Computed values

compound  space group  system  method  remark  result
As2AlN3  R3, #146  -  r2SCAN meta-GGA  -  near-Fermi-level density of states (DOS, window half-width ≈ 0.4 eV) 0.279 states/eV per atom
Ga7P3Sb4  R3m, #160  -  PET-MAD-S 1.6+D3(BJ) (machine-learned potential)  -  volume per atom 24.7 Å³/atom
Mn3S4  Fd-3m, #227  under biaxial strain of +3.6% in the (111) plane, other dimensions fixed  DFT (PBE)  -  mean nearest-neighbour distance 2.402 angstrom; minimum first-shell distance around S 2.364 angstrom; longest S bond length in the first coordination shell 2.475 angstrom
Y4Te3  R-3m, #166  -  DFT-LDA  -  near-Fermi-level density of states (DOS, window half-width ≈ 0.2 eV) 0.607 states/eV per atom
Zr3Si3N8  P-6, #174  -  DFT (PBE)  doubtful  reciprocal of the direction-averaged inverse hole effective mass 3.545 m₀
RbScRu2O6  I-42m, #121  constrained to the KScRu2O6 lattice  optB86b-vdW  -  near-Fermi-level density of states (DOS, window half-width ≈ 0.2 eV) 0.594 states/eV per atom
Ta4CoAl7  Imm2, #44  -  DFT-LDA  -  magnetic moment per atom 0.03 μ_B/atom
ZrTa5C6  P-3m1, #164  -  revTPSS  -  volume per atom 11.3 Å³/atom
K4Cl3Br  Pmmm, #47  (010) biaxial strain, ε = -1.2%  PET-MAD-S 1.6 (machine-learned potential)  -  strain energy 0.980 meV per atom; mean in-plane normal stress in the tension-positive convention -0.479 GPa
Cd2ZnTe3  Imm2, #44  uniaxial [001] strain of +0.75%  bond-order (force field)  without LO-TO splitting  highest phonon wavenumber at q = 0 (without LO–TO splitting) 232 cm⁻¹
CoWSi2  P4/mmm, #123  -  DFT (PBE)  -  near-Fermi-level density of states (DOS, window half-width ≈ 0.2 eV) 0.639 states/eV per atom; mean Fermi speed 4.511 10⁵ m/s
K6NiO4  P63mc  -  r2SCAN meta-GGA  -  largest local spin magnetic moment μ_spin 1.610 Bohr magnetons
Mg2CdZnTe4  R3m, #160  -  DFT-LDA  -  calculated Eg^dir 1.283 eV
ZrTiSn2S8  -  ultrathin sheet, under an in-plane biaxial strain of +1.5%  DFT-LDA  -  IP 6.74 eV
Cd4GeS6  Cc, #9  -  DFT (PBEsol)  -  ⟨dNN⟩ (Ge site, 4-fold coordination) 2.212 angstrom
P2TeO8  Pnnm, #58  initial space group P21/c  MACE-MPA-0+D3(BJ) (machine-learned potential)  -  ΔEf -1.74 eV atom⁻¹
SiSn  Pmma, #51  (001) biaxial strain, ε = -0.8%  DFT (PBEsol)  -  volume per atom 26.4 Å³/atom
AgAlPt3O8  R3m, #160  (0001) biaxial strain, ε = +1%  DFT (PBEsol)  doubtful  reciprocal of the direction-averaged inverse hole effective mass 5.834 m₀
Ba2ZrHfO6  P4/mmm  started as P4mm  DFT (PBE)  -  calculated band gap 3.29 eV
Nb4CN3  P-3m1, #164  -  PET-OMat-S (machine-learned potential)  -  volume per atom 11.3 Å³/atom
TiO  P-6m2, #187  -  DFT-LDA  doubtful: it includes the strain energy of another functional's geometry  relative energy E_rel (reference: C2/m structure) 11.55 meV per atom
KMgP  P4/nmm  -1.5% biaxial strain in the (110) plane  DFT (PBE)  -  volume per atom 25.3 Å³/atom
TmNi2Al3  P6/mmm, #191  -  DFT (PBE)  -  ΔEf -0.66 eV atom⁻¹
TiTaSi  Pnma, #62  -  AM05  -  volume per atom 15.9 Å³/atom